Computed values

Task: estimate the r²SCAN with HSE06 band edges result for a fluorine-for-oxygen substitution in K<sub>3</sub>MnCrO<sub>8</sub> (space group R3m, rhombohedral) (3a site at x = 0, y = 0, z = 0.87, in equilibrium with the competing phases the host would decompose into) (remark: further charges may be stable).
Answer: defect formation energy with E<sub>F</sub> halfway between the VBM and CBM 0.10 eV

Q: What does hybrid DFT (HSE06) give for the (100) surface of Ba<sub>2</sub>YInTe<sub>5</sub> (space group Cmc2<sub>1</sub>, orthorhombic) (Ba<sub>2</sub>YInTe<sub>5</sub> termination above Ba<sub>2</sub>YInTe<sub>5</sub>, from the bulk band edges)?
A: The electron affinity (EA) is 3.60 eV.